Simulation summary

SnMgO2 (space group P21/m), uniaxially strained by -0.5% along [010] by PBEsol -> harmonic mean of the directional hole effective masses 1.204 m₀, elastic strain energy 0.127 meV atom⁻¹, σ_uniaxial (tensile > 0) -0.315 GPa
4H-zinc sulfide, (0001) in-plane biaxial strain of +1.5% by PBE -> harmonic mean of the directional hole effective masses 0.401 m₀, elastic strain energy 3.640 meV atom⁻¹, half-trace of the in-plane stress tensor (compression negative) 2.071 GPa; vs experiment: unstrained ZnS (phase not stated): hole mass 0.58 m_e (300 K, zincblende and wurtzite not distinguished)
alpha-alumina (space group R-3c), (0001) in-plane biaxial strain of -3.6% by PBE -> harmonic mean of the directional hole effective masses 1.169 m₀, elastic strain energy 42.57 meV atom⁻¹, half-trace of the in-plane stress tensor (compression negative) -22.43 GPa
SnGeBi4Te8, sheet, +3.6% biaxial strain in its plane by revTPSS (remark: doubtful) -> harmonic mean of the directional hole effective masses 0.485 m₀
LuTeF (space group R-3m) by PBEsol (remark: doubtful: the gap is so narrow that the bands may be inverted) -> harmonic mean of the directional hole effective masses 0.241 m₀
moissanite-6H (silicon carbide), (0001) in-plane biaxial strain of +2% by PBE -> harmonic mean of the directional hole effective masses 0.508 m₀; vs experiment: SiC (6H, P63mc): hole mass 1 m_e (p-type, Hall measurements)
TiSiO4 (titanium orthosilicate) (space group Cmmm), +1% equibiaxial strain in (001), other strain components zero by r2SCAN -> harmonic mean of the directional hole effective masses 1.891 m₀, elastic strain energy 3.137 meV atom⁻¹, half-trace of the in-plane stress tensor (compression negative) 5.365 GPa
ordered MgTe0.25Se0.75 (space group P-43m) by GLLB-SC -> harmonic mean of the directional hole effective masses 0.585 m₀
K2TaNbO6 (space group Fm-3m) by r2SCAN (remark: doubtful) -> harmonic mean of the directional hole effective masses 1.477 m₀
ordered Sn0.2Ge0.8S (space group R3m) by revPBE -> harmonic mean of the directional hole effective masses 0.216 m₀
MgO (magnesium oxide), uniaxially strained by +3% along [111] by WC -> harmonic mean of the directional hole effective masses 0.848 m₀
wurtzite AlSb (space group P63mc), -4.5% biaxial strain in the (0001) plane by LDA -> harmonic mean of the directional hole effective masses 0.240 m₀, elastic strain energy 49.62 meV atom⁻¹, half-trace of the in-plane stress tensor (compression negative) -6.601 GPa; vs experiment: unstrained AlSb (F-43m): hole mass 0.4 m_e (mean value)
ordered RbCl0.6Br0.4 (space group Immm), (001) in-plane biaxial strain of +0.5% by optB88-vdW (remark: doubtful) -> harmonic mean of the directional hole effective masses 1.937 m₀
Al2Ga3InN6 (space group Cm) by LDA -> harmonic mean of the directional hole effective masses 0.634 m₀
GaIn3Se2S2 (space group R3m), (0001) in-plane biaxial strain of +1% by PBE+D3(BJ) (remark: doubtful) -> harmonic mean of the directional hole effective masses 0.316 m₀
ZrAl2PbO6 (space group I-42m) by PBEsol -> harmonic mean of the directional hole effective masses 0.731 m₀
Bi2TaSbO8 (space group Cm), +1.5% biaxial strain in the (010) plane by PBE -> harmonic mean of the directional hole effective masses 1.489 m₀
wurtzite gallium phosphide (space group P63mc), (0001) in-plane biaxial strain of +0.75% by LDA -> harmonic mean of the directional hole effective masses 0.246 m₀, elastic strain energy 1.394 meV atom⁻¹, half-trace of the in-plane stress tensor (compression negative) 1.541 GPa; vs experiment: unstrained GaP (cubic, F-43m): hole mass 0.6 m_e
SnSiS4 (space group C2) by PBEsol (remark: doubtful) -> harmonic mean of the directional hole effective masses 1.423 m₀
GaIn3TeSe3 (space group P3m1) by LAK -> harmonic mean of the directional hole effective masses 0.405 m₀
KS3Cl (space group R3m) by PBEsol (remark: doubtful) -> harmonic mean of the directional hole effective masses 2.237 m₀
ordered Ga0.5Al0.5N (space group P3m1), (0001) in-plane biaxial strain of -3% by revPBE+D3(BJ) -> harmonic mean of the directional hole effective masses 0.681 m₀
ordered Ga0.75Al0.25P (space group Cm), (010) in-plane biaxial strain of +1% by MS2 -> harmonic mean of the directional hole effective masses 0.287 m₀
Na2GeO3 (sodium germanate) (space group Cmc21), (001) in-plane biaxial strain of -1.5% by PBEsol -> harmonic mean of the directional hole effective masses 3.377 m₀, elastic strain energy 2.526 meV atom⁻¹, half-trace of the in-plane stress tensor (compression negative) -1.889 GPa
Sn2PbBaO6 (space group P4/mmm) by PBEsol+U (remark: doubtful) -> harmonic mean of the directional hole effective masses 1.504 m₀
VTaO5 (space group P21/m) by r2SCAN -> harmonic mean of the directional hole effective masses 2.424 m₀
ZnMg3S3Se (space group Pmm2), (001) in-plane biaxial strain of -2% by PBE (remark: doubtful) -> harmonic mean of the directional hole effective masses 0.862 m₀
ZrHfO3Te (space group Pmm2) by PBE (remark: doubtful: it relaxed to a cell whose proportions differ from the given one's by over 8%) -> harmonic mean of the directional hole effective masses 2.125 m₀
InRbBr4 (space group P21/c) by PBEsol -> harmonic mean of the directional hole effective masses 2.549 m₀, Voigt–Reuss–Hill shear modulus 6.72 GPa, Young's modulus E in the Hill approximation 17.70 GPa, Poisson's ratio ν_H in the Hill approximation 0.318, longitudinal sound speed in the polycrystalline material 2.445 km/s
RbTlH2 (space group P4/mmm) by r2SCAN -> harmonic mean of the directional hole effective masses 0.436 m₀, Voigt–Reuss–Hill shear modulus 10.10 GPa, Young's modulus E in the Hill approximation 26.17 GPa, C11 55.38 GPa, C12 4.98 GPa
SnTi2Pb3O9 (space group Pm), (001) in-plane biaxial strain of +2.25% by LDA+U -> harmonic mean of the directional hole effective masses 0.630 m₀
GaAlSb2 (space group Cm), +1.6% uniaxial strain along [001], other dimensions held by r²SCAN+rVV10 -> harmonic mean of the directional hole effective masses 0.163 m₀